Formula, System, Theory, Remark, Initial-state O 1s binding-energy shift (relative to its element's mean in the defect-free film) [eV], Initial-state O 1s binding-energy shift (relative to the same atom without the defect) [eV]
amorphous 1:3:2 indium-gallium-zinc oxide, "O atom (bonded to 2 Ga and 1 Zn; 2.73 Å from the defect) at an O vacancy holding two H (charge 0; as two H on metals; the missing O was bonded to 2 Ga and 1 Zn; nearest metals Ga at 1.7 Å, Zn at 2.0 Å, Ga at 2.0 Å, Ga at 3.1 Å and In at 3.4 Å)", r²SCAN, not checked against measurements; a learned potential made the glass; with the core hole its sign may differ, 0.10, -0.03